Cu3In [I4/mmm] by r²SCAN → DOS within ~0.4 eV of EF 0.271 states/eV per atom
SrAgBiSe3 [P21/m] by r²SCAN → E_form -0.98 eV atom⁻¹
rutile O2Sn by B3PW91 → calculated energy gap 3.11 eV; vs experiment: band gap 3.6 eV (n-type)
Ir2SSeSn2 [Pc], superlattice, 2/2 stacking by PET-OMat-S (machine-learned potential) → E_form -0.40 eV atom⁻¹
BiCd4Cs4P2Sb [P4mm], superlattice, 1/1 stacking by revTPSS (remark: doubtful: it includes the strain energy of another functional's geometry) → E_form -0.32 eV atom⁻¹
HfO4Zr [Pm], superlattice, 1/1 stacking by HSE → mean bond length at the Hf site for 7-fold coordination 2.157 angstrom, mean bond length at the Zr site for 7-fold coordination 2.165 angstrom
B3Nb2 [Cmcm] by GGA-PBEsol → E_form -0.84 eV atom⁻¹
CoMoTa [P-4m2], superlattice, 2/2 stacking by EAM (force field) → incompressibility 186 GPa
Sr4CdInSi2 [Pmm2], 1 + 1 superlattice by PET-OMAD-S (machine-learned potential) → incompressibility 33 GPa
GaHfSn2 [I4/mmm] by PET-OMAD-S (machine-learned potential) → E_form -0.20 eV atom⁻¹
Ru3V [Pm-3m] by GGA-PBEsol → cell volume per atom 13.3 Å3/atom
AgLa2Pd2 [Cmmm] by PET-OMat-S (machine-learned potential) → cell volume per atom 25.0 Å3/atom